Calculated properties

Ti on the Mg site adjacent to Li on the Mg site in MgO (charge 0, spin 1/2, about Cs symmetry, nucleus: Mg with 6 O at 2.07 to 2.13 Å, 2.96 Å from the atom with the most spin, mean of 2 alike) was studied in DD-PBE0 on HSE06 geometries (remark: the isotropic part lacks core polarization), where its ²⁵Mg isotropic hyperfine coupling constant equals -0.38 MHz and its b(²⁵Mg) = (A∥ − a)/2 equals -0.16 MHz.